Computed values

compound	space group	theory	remark	Ca₂VO₄–Zn₂VO₄ mixing energy (Fd3̄m endmembers as reference) [meV per atom]
Ca₃O₈V₂Zn	R3̄m, rhombohedral	SOGGA	doubtful: the cell and its end members may not have kept one structure	9.411